DFT results

compound & space group & system & functional & remark & result & experiment \\
\hline
VRuPd₂ & P4/mmm, #123 & lattice parameters set to VRuCo₂ values & vdW-DF-cx & - & DOS within ~0.2 eV of E_F 0.687 states/eV per atom; mean magnitude of the group velocity on the Fermi surface 3.789 10⁵ m/s & - \\
Ta₅WCo₆ & Immm, #71 & lattice parameters set to Ta₅WMo₆ values & r2SCAN & - & total magnetic moment per atom 0.99 μB/atom & - \\
InGa4P2As3 & Imm2 & -3% biaxial strain in the (001) plane & PBEsol & - & mean atomic volume 21.9 Å³/atom & - \\
kyanite (Al₂SiO₅) & - & biaxially strained by +2% in the (001) plane, cell otherwise fixed & SCAN & doubtful: a label or description may not fit the structure that was computed & theoretical E_g (direct) 6.256 eV & unstrained Al2SiO5 (kyanite, P-1): band gap = 9.4 eV (300 K, normal-incidence specular reflectance) \\
Sr₂CuNiO₃Se & P4/nmm, #129 & - & LDA & - & total magnetic moment per atom 0.13 μB/atom & - \\
Ti₂W₂CoPt₃Si₈ & C2/m, #12 & 8 GPa & GAM & - & DOS within ~0.4 eV of E_F 0.440 states/eV per atom & - \\
CrRh & Amm2, #38 & - & PBEsol & - & mean atomic volume 12.5 Å³/atom & - \\
Mo4SnSTe9 & Cm & - & GAM & doubtful: it includes the strain energy of another functional's geometry & formation enthalpy 0.06 eV/atom & - \\
V₂FeGa & Ama2, #40 & - & r2SCAN & - & DOS within ~0.2 eV of E_F 0.612 states/eV per atom & - \\
SmFeGe & P4/nmm, #129 & - & PBEsol+DMFT & - & highest long-lived on-site d-electron moment in the paramagnetic (PM) phase 0.476 μB; maximum equal-time d-shell moment 1.825 μB; QP mass enhancement 1.403 & - \\
VCoGe & Pnma & +1% biaxial strain in the (100) plane & PET-OMAD-S (machine-learned potential) & - & mean atomic volume 12.5 Å³/atom & - \\
Sr₂PtNiO₆ & R3̄, #148 & - & PBEsol+SOC & doubtful: the gap is so narrow that the bands may be crossed or inverted & theoretical E_g (direct) 0.136 eV & - \\
C₆H₁₂Se₂ & P1̄, #2 & 0.5 GPa & M08-HX & - & theoretical E_g (direct) 5.281 eV & - \\
Pd5Bi & Cmme & - & LAK & - & DOS within ~0.4 eV of E_F 0.659 states/eV per atom & - \\
TiFe4In & F-43m & - & r²SCAN+rVV10 & doubtful & DOS within ~0.2 eV of E_F 0.751 states/eV per atom; spin polarisation near the Fermi level -29.92 %; maximum atom-resolved spin moment 2.399 μB & - \\
KNdSe2 & R-3m & - & HSE06 & not the ground state & total magnetic moment per atom 0.75 μB/atom & - \\
C₁₂H₈Br₂AuN₄ & P1̄, #2 & - & HSE06+D3(BJ) & doubtful: a missing or small moment may come from starting with too little spin, or none & DOS within ~0.4 eV of E_F 0.104 states/eV per atom & - \\
NbW₂Pt₂Al₄ & C222, #21 & 8 GPa & HSE06 & - & theoretical energy gap 0.00 eV & - \\
LiTiSe₂ & R3̄m, #166 & - & HSE06 & - & maximum atom-resolved spin moment 0.891 μB & - \\
LaLiCdAs₂ & P3m1, #156 & biaxially strained by +1.5% in the (0001) plane, cell otherwise fixed & PET-OMAD-S (machine-learned potential) & - & elastic strain energy 4.161 meV per atom; half-trace of the in-plane stress tensor (compression negative) 1.843 GPa & - \\
Ti₂IrAl₅ & C2/m, #12 & - & HISS & - & Debye temperature from elastic constants 501.1 K & - \\
Ca6MoWO12 & R-3 & - & LAK & doubtful & conduction-band effective mass 4.33 m_e & - \\
PtGeS & Pca2₁, #29 & - & HLE17 & - & conduction-band effective mass 0.17 m_e & - \\
MgWO₄ & I4₁/a, #88 & - & r2SCAN & - & theoretical energy gap 3.28 eV & MgWO4 (wolframite, P2/c): band gap = 4.06 eV (direct, optical absorption) \\